| compound | symmetry | case | functional | remark | result |
|---|---|---|---|---|---|
| cubic Y₂O₃ | Ia3̄, cubic | In hopping between interstitial positions, path: the lowest for long-range travel, charge +1 | hybrid DFT (HSE06) | not checked against measurements | migration energy 1.02 eV; migration volume (positive if pressure raises the barrier) 4.7 Å³; minimum ∂Em/∂ε_biax over orientations, (001) plane, tensile strain positive -111 meV/%; maximum ∂Em/∂ε_biax over orientations, (001) plane, tensile strain positive 27 meV/%; minimum strain derivative of the migration barrier over orientations, uniaxial stress along [110] (tensile strain positive) -44 meV/%; upper limit over orientations of the slope of hopping barrier versus tensile strain, uniaxial loading along [110] 32 meV/% |
| Pd₂Si | P6̄2m, hexagonal | In diffusion by exchange with a vacancy, substitutional on the Pd site, paired with V_Pd | RPBE on r2SCAN geometries | not checked against measurements; activation energies built on it missed their lab check | activation energy for migration within the (001) plane 1.23 eV; Em (3D), upper bound 1.70 eV; peak energy of the highest impurity–vacancy exchange step, measured from the most strongly bound impurity–vacancy pair 1.23 eV |
| TaN | P6̄2m, hexagonal | Mo diffusion by exchange with a vacancy, substitutional on the Ta site, paired with V_Ta | RPBE on r2SCAN geometries | not checked against measurements; activation energies built on it missed their lab check | activation energy for migration within the (001) plane 4.17 eV; Em (3D), upper bound 5.17 eV; peak energy of the highest impurity–vacancy exchange step, measured from the most strongly bound impurity–vacancy pair 3.51 eV |
| diffusion of the N vacancy along the Σ5 (210)[001] symmetric tilt grain boundary in rock-salt TiN | - | - | DFT-PBEsol | not checked against measurements | activation energy for migration along [001] 2.50 eV; activation energy for migration along [12̄0] 2.67 eV; excess migration barrier over bulk for the easiest direction -1.21 eV; migration barrier in the easiest direction minus the bulk's, plus the segregation energy -1.23 eV |
| TiSi | Pnma, orthorhombic | Ga hopping between interstitial positions, lattice constants b < c < a | optB86b-vdW on r2SCAN geometries | not checked against measurements | Em along [010] 1.91 eV; 3D migration barrier 2.04 eV; formation energy of the highest transition state for Ga migration, referenced to bulk Ga 5.93 eV; relative energy of the true interstitial configuration, referenced to the most stable configuration with the atom on a host site 0.22 eV; direct interstitial hopping barrier (no intermediate substitutional configuration) 1.69 eV |
| cubic GaP | - | Hf hopping between interstitial positions, path: the lowest for long-range travel, charge +4 | hybrid DFT (HSE06) | not checked against measurements | migration energy 2.42 eV; migration volume (positive if pressure raises the barrier) 1.4 Å³; rate of change of the diffusion barrier with equibiaxial tensile strain in the (001) plane -9 meV/%; minimum strain derivative of the migration barrier over orientations, uniaxial stress along [110] (tensile strain positive) -48 meV/%; upper limit over orientations of the slope of hopping barrier versus tensile strain, uniaxial loading along [110] 40 meV/% |
| diffusion of the pair of substitutional Sn and a vacancy on Al sites along the Σ3 (111)[11̄0] symmetric tilt grain boundary in CsCl-type IrAl | - | - | DFT (r2SCAN) | not checked against measurements | activation energy for migration along [11̄0] 1.86 eV; activation energy for migration along [112̄] 1.86 eV; excess migration barrier over bulk for the easiest direction -0.68 eV; migration barrier in the easiest direction minus the bulk's, plus the segregation energy -1.08 eV |
| Mo | Im3̄m, cubic | Be diffusion by exchange with a vacancy, substitutional on the Mo site, paired with V_Mo | DFT (r2SCAN) | not checked against measurements | 3D migration barrier 1.28 eV; peak energy of the highest impurity–vacancy exchange step, measured from the most strongly bound impurity–vacancy pair 0.51 eV; solute–vacancy binding energy (positive = attractive) -0.01 eV |